Simulation summary

gaseous FeF(CO)4, name: tetracarbonylfluoroiron by ωB97M-V//ωB97X-D3(BJ) (remark: not checked against measurements; far from the other functionals) => first vertical ionization energy 8.14 eV
SnS-type SnTe monolayer, strain: +4% biaxial, structure: nonpolar, lattice: as in the polar phase by PBEsol (remark: not checked against measurements) => total energy with respect to the polar structure 19.47 meV per 4-atom cell
H-terminated Si(111) (one H per surface Si atom), etch step (*Si)SiH2F + H2O(g) → *SiH + SiH2F(OH)(g) (H2O breaking the last Si-Si back bond), 1.15 nm² surface cell by transition-state theory on HSE06-D3(BJ)//r2SCAN+rVV10 (remark: r2SCAN+rVV10 missed its lab check on barriers) => log10 of the rate of passage through the TS in s⁻¹ per free site from the gas-phase reactant at 1 Torr and 25 °C -14.7, log10 of the rate of passage through the TS in s⁻¹ per free site from the gas-phase reactant at 1 Torr and 250 °C -7.5, log10 of the rate of passage through the TS in s⁻¹ per free site from the gas-phase reactant at 1 Torr and 600 °C -3.6, log base 10 of the per-second reaction rate constant of the adsorbed species at 25 °C -8.1, log base 10 of the per-second reaction rate constant of the adsorbed species at 250 °C 0.0
bilayer of α-In2Se3-type Ga2S3 (fourfold side down) in AbBcA AcCbA stacking, stacking listed bottom to top, anions in uppercase by rev-vdW-DF2 (remark: not checked against measurements; sensitive to the choice of valence shells) => energy relative to AbBcA BaAcB stacking 69.58 meV per unit cell, interlayer distance between facing atomic planes 3.747 angstrom
6-layer stack of InSe in AbbA BccB AbbA BccB AbbA BccB stacking, stacking listed bottom to top, anions in uppercase by rev-vdW-DF2 with spin-orbit coupling (remark: not checked against measurements) => CBM weight on layer 5 from the bottom 16 %, CBM weight on layer 6 from the bottom 14 %
the reactant complex of the gas-phase reaction MoCl5 + cyclo[NHSiH2NHSiH2] → Mo(NHSiH2NHSiH2Cl)Cl4, doublet; second reactant: a molecular model of a silazane ring of two Si; surface modeled: silicon nitride by ωB97M-V//ωB97X-D3(BJ) (remark: not checked against measurements; a structure keeps a stray imaginary mode) => enthalpy relative to the separated reactants at 298 K -91.9 kJ/mol
elementary step Co(CH2CHCH2)(CO)3* + O* → Co(CH2CHCH)(CO)3* + OH* on Co(0001) by harmonic transition-state theory on optB88-vdW//rev-vdW-DF2 (remark: the same calculation in rev-vdW-DF2 missed its lab check on barriers) => log10 of the forward rate constant in site⁻¹ s⁻¹ at 200 °C and unit coverages 2.4, log10 of the forward rate constant in site⁻¹ s⁻¹ at 300 °C and unit coverages 4.3, log10 of the forward rate constant in site⁻¹ s⁻¹ at 400 °C and unit coverages 5.6, base-10 logarithm of the per-site reverse rate constant in s⁻¹ at 300 °C and unit coverages 2.8
amorphous Al2O3 surface with OH at an areal density of 7.2 nm⁻², C atom (in a molecule with no bond to the surface; bonded to 2 C and S) of intact adsorbed PhSH, areal coverage of 0.90 per square nanometer by PBEsol ΔSCF on r2SCAN+rVV10 geometries (remark: its lab check passed, but had no case like this; one small patch, and a learned potential made the glass; the surface is metastable, as it has a lower form) => EB(C 1s) (adsorbate-free surface E_vac = 0, calibrated to one experimental line) 291.03 eV
the gas-phase ion-pair formation e⁻ + SiF4(NMe3) → SiF3(NMe3)⁺ + F⁻ + e⁻ by B2GP-PLYP-D3(BJ)//ωB97X-D3(BJ) (remark: not checked against measurements) => thermodynamic energy threshold E_thr at 0 K 8.18 eV
gas-phase dissociative electron attachment e⁻ + PHMe → PMe⁻ + H by CCSD(T)//ωB97X-D3(BJ) (remark: not checked against measurements) => thermodynamic energy threshold E_thr at 0 K 2.57 eV
H interstitial in amorphous Ga-Zn-O (Ga:Zn = 5:1), realization no. 7 of the 174-atom cell by HSE06 + transition-state theory with r2SCAN prefactors (remark: a learned potential made the glass; the activation energy is too high, to judge by measurements) => log D (base 10, D in cm²/s) for the +1 charge state at 100 °C -16.9, log D (base 10, D in cm²/s) for the +1 charge state at 200 °C -13.6, log D (base 10, D in cm²/s) for the +1 charge state at 300 °C -11.5, log D (base 10, D in cm²/s) for the +1 charge state at 400 °C -10.0
Na5Sn2 (space group R-3m), crystal structure from r2SCAN by LAK + Boltzmann transport with a constant relaxation time (remark: the same calculation in r2SCAN missed its lab check on Hall coefficients for a constant mean free path; a component's sign depends on the scattering that is assumed) => initial slope dρ_H/dB of the ordinary Hall resistivity for B ∥ a at 295 K (negative if electron-like) 14.6 ×10⁻¹⁰ m³/C, normal Hall coefficient at 295 K in a weak magnetic field parallel to c (negative for n-type conduction) 2.72 ×10⁻¹⁰ m³/C, direction-averaged initial slope dρ_H/dB of the ordinary Hall resistivity at 295 K (negative if electron-like) 10.7 ×10⁻¹⁰ m³/C
elemental ruthenium (Ru) (space group P6_3/mmc), step running along [1-210] that results from misorientation towards (10-10) on the (10-11) surface, (30-32) vicinal slab, no reconstruction, step height 1 layer, terrace width 13.4 Å, short first interlayer spacing on the terrace, second-lowest-energy step-edge termination (PBEsol), minimum coordination number 6 at Ru by PBEsol (remark: such dipoles came out smaller than the few measured ones) => step-induced dipole moment μ per edge repeat (μ > 0 lowers the work function) 0.297 D
ordered In0.75Al0.25As (space group P-43m), sulfur replacing arsenic, ordered alloy by r2SCAN+rVV10 with HSE06 band edges + a hydrogenic model with r2SCAN's band mass (remark: spin-orbit coupling matters here, and is left out; this method missed its lab check) => E(+/0) - E_VBM 1.03 eV, E_CBM - E(+/0) 0.01 eV
gas-phase reaction Fe(acac)3 + NH3 → Fe(NH2)(acac)2 + Hacac, acac: acetylacetonato by r2SCAN-D4//PBE0-D3(BJ) (remark: not checked against measurements; a ground state's spin is unsure) => reaction enthalpy at 298 K 93.6 kJ/mol
association of the [Sn(H2O)5]²⁺ and C6H5O7³⁻ ions in water to form [Sn(C6H5O7)(H2O)]⁻ with loss of 4 H2O, ligand, in any protonation state: citrate by LC-ωPBE-D3(BJ)/SMD//B3LYP-D4 with no outer waters (remark: the same calculation in ωB97M-V/SMD missed its lab check; the method's mean absolute error on like measurements is 8.8 log units) => base-10 logarithm of the binding constant K at 25 °C 32.2